With ωB97M-V//ωB97X-D3(BJ), we obtain for the gas-phase dissociation SnCl3(OiPr) → SnCl3 + OiPr (remark: not checked against measurements) a bond dissociation energy D_0 of 3.15 eV. With detailed balance with unit sticking on rev-vdW-DF2, we obtain for cyclo[CH(SiH3)CHCHCHCH] adsorbed on Ni-terminated δ-Ni2Si(100) (axes b < a < c) (remark: this method missed its lab check on binding energies) a log10 of the rate constant for desorption in s⁻¹ at 200 °C of -13.2, a log10 of the rate constant for desorption in s⁻¹ at 300 °C of -7.5 and a log10 of the rate constant for desorption in s⁻¹ at 400 °C of -3.5. Calculations on PdBe12 (I4/mmm) (r2SCAN structure) with r2SCAN yield a ballistic-limit conductance per cross-sectional area, current crossing the (001) plane of 0.416 ×10¹⁵ S/m², a ballistic-limit conductance per cross-sectional area, current crossing the (100) plane of 0.322 ×10¹⁵ S/m², a ballistic-limit conductance per cross-sectional area, current crossing the (110) plane of 0.303 ×10¹⁵ S/m², a ballistic-limit conductance per cross-sectional area, current crossing the (101) plane of 0.404 ×10¹⁵ S/m² and a ballistic-limit conductance per cross-sectional area, current crossing the (111) plane of 0.394 ×10¹⁵ S/m². With HSEsol, we obtain for the point defect Al_Sn in tetragonal rutile O2Sn (lowest-energy structure taken separately for each charge) (remark: the supercell may bias an open shell's anisotropy; not checked against measurements) a change in formation energy per unit tensile biaxial strain in the (001) plane for charge state +1 with the Fermi level at the valence band maximum of 69 meV/%, a lowest slope of formation energy vs. tensile strain among defect orientations, uniaxial stress along [100], charge +1, Fermi level at the valence band maximum of 10 meV/% and a maximum strain derivative of the defect formation energy over orientations, uniaxial tension along [100], charge state +1, Fermi level at the VBM of 18 meV/%. With r2SCAN-D4//ωB97X-D3(BJ), we obtain for the gas-phase dissociative electron attachment e⁻ + SiH2=NH → SiH2⁻ + NH (parent molecule: silanimine) (remark: not checked against measurements) an Eth (thermochemical, 0 K) of 3.33 eV. With PBEsol, we obtain for perovskite SrTiO3 with 1 Mg for Ti and 1 O vacancy in 4 formula units (lowest arrangement found, stress-free, space group Pm) (remark: not checked against measurements) a lowest Γ-point optical phonon frequency (19-atom cell, no LO-TO splitting) of 36 cm^-1 and a highest optical phonon frequency at q = 0 (19-atom cell, no non-analytical correction) of 874 cm^-1. Calculations on a Zn atom (bonded to 4 O; 3.50 Å from the defect) at an O vacancy (charge 0; the missing O was bonded to 3 In; nearest metals In at 1.8 Å, In at 1.9 Å, In at 2.7 Å, Zn at 3.0 Å and Zn at 3.3 Å) in amorphous oxide of In and Zn in the atomic ratio 1:1 with r2SCAN (remark: not checked against measurements; a learned potential made the glass; with the core hole its sign may differ) yield an initial-state contribution to the Zn 1s binding energy shift from the average over Zn atoms in the defect-free film of 0.30 eV and a Zn 1s binding energy shift without final-state effects, relative to the same atom in the absence of the defect of -0.13 eV. Calculations on CF4 adsorbed on Ru(0001) precovered with 1 ML H in fcc hollows (undissociated, 0.99 molecules/nm²) with r2SCAN+rVV10 (remark: not checked against measurements) yield an adsorption energy E_ads (negative = exothermic) of -0.22 eV.